Calculations on monoclinic ScIn3O6 (Cm, no. 8) with optB86b-vdW (remark: doubtful) yield a hole mass (harmonic mean over directions) of 2.232 m_e. With LDA, we obtain for tetragonal ordered MgS0.8Se0.2 (I4/mmm, no. 139) a lowest optical phonon at the zone centre (negative if imaginary) of 77.99 cm⁻¹. Calculations on hexagonal Y2MnCoO6 (P-6m2, no. 187) (-1% biaxial strain parallel to (11-20)) with PBEsol (remark: not the ground state) yield a lattice constant c of 11.16 Å. Calculations on BaAl2ZrO6 (R32) (at 2 GPa) with PBEsol yield a lattice constant a of 5.316 Å, a lattice constant c of 13.02 Å, a density of 5.916 g/cm³, a mean distance to the nearest neighbour of 1.984 Å, a shortest distance from Ba to its first shell of neighbours of 2.475 Å and a longest distance from Ba to its first shell of neighbours of 2.841 Å.